4H-CSi, Al-on-Si substitution paired with a vanadium-on-Si substitution, 4H polytype, charge -1, spin 1/2, on the hexagonal site of Si and the quasi-cubic site of Si, about Cs symmetry, nucleus: C with 3 Si at 1.87 Å and 1 V at 1.97 Å, 1.97 Å from the atom with the most spin, mean of 2 alike by r2SCAN on HSE06 geometries (remark: in a test radical the isotropic part was over 25% off the all-electron value) → carbon-13 contact hyperfine coupling -15.1 MHz, axial component b of the carbon-13 hyperfine tensor (A∥ = a + 2b) 0.83 MHz
cubic diamond (C), O substitutional paired with an O substitutional, charge -1, spin 1/2, about Cs symmetry, nucleus: C with 3 C at 1.48 to 1.49 Å, with the most spin by PBEsol on HSE06 geometries → carbon-13 contact hyperfine coupling 109 MHz, axial component b of the carbon-13 hyperfine tensor (A∥ = a + 2b) 49.9 MHz, site spin magnetisation (Voronoi-cell integration) 0.423 electrons